Within SCAN, BiInCo4 (P-6m2) (at 6 GPa) (remark: doubtful: the cells may be in different spin or electronic states, so their differences needn't come from the stated change) is found to have a density of electronic states g(E) within roughly 0.2 eV on either side of the Fermi level of 0.722 states/eV per atom, a spin polarisation of the electronic states near the Fermi level of -42.43 % and a largest atomic spin magnetic moment of 1.569 μB.
W2CaBaO8 (I-4) (at 5 GPa) was studied in DFT (LDA) (remark: doubtful), where its harmonic average of the effective mass of holes over crystal directions equals 2.198 m_e.
In4P2AsSb (P-4m2) (-0.75% biaxial strain in the (001) plane) was studied in DFT-PBEsol (remark: without LO-TO splitting), where its highest phonon wavenumber at q = 0 (without LO–TO splitting) equals 306 cm⁻¹.
Within PBE+D4, a nanosheet of GaAl2In3Se4Te2 (+1.5% uniaxial strain along a shortest lattice vector) is found to have a harmonic average of the effective mass of holes over crystal directions of 0.305 m_e.
Within GFN1-xTB (tight binding), Ga3SbN4 (P3m1) (remark: without LO-TO splitting) is found to have a highest phonon wavenumber at q = 0 (without LO–TO splitting) of 564 cm⁻¹.
HgCaOS (P6_3mc) (+0.8% biaxial strain in the (0001) plane) was studied in DFT-r2SCAN, where its lattice constant a equals 3.882 Å, its c-axis length equals 12.28 Å, its mass density equals 5.984 g/cc, its mean nearest-neighbour (NN) spacing equals 2.311 Å, its shortest S nearest-neighbour distance equals 2.596 Å and its maximum first-shell S–neighbour separation r_max equals 2.596 Å.
Within DFT-r2SCAN, HfMoCN (P3m1) is found to have an E_f of -0.70 eV per atom.
Within DFT-PBEsol, AlGa2InO6 (R3) is found to have a K0 of 205 GPa.
NiTa3Si4 (Pm) was studied in MACE-MPA-0 (machine-learned potential), where its mean atomic volume equals 14.5 A^3/atom.
V2TaN3 (P-6m2) was studied in DFT-PBE (remark: doubtful), where its density of electronic states g(E) within roughly 0.2 eV on either side of the Fermi level equals 0.129 states/eV per atom.
Within r2SCAN+rVV10, Ba2Sb (I4/mmm) is found to have a calculated energy gap of 0.00 eV.
Within DFT-r2SCAN, Ag2Nb8O21 (C2/m) is found to have an E_f of -2.66 eV per atom.